Q: What does RPBE give for Sn diffusion in bulk hcp Ru (remark: the same calculation in r2SCAN missed its lab check)?
A: The migration barrier of the pair of substitutional Sn and a vacancy on Ru sites is 2.34 eV.